- adsorbed PO on Ir(211): rev-vdW-DF2 shortest interfacial P–Ir bond, adsorbate P to surface Ir 2.37 Å, O-P bond length of the adsorbed species 1.50 Å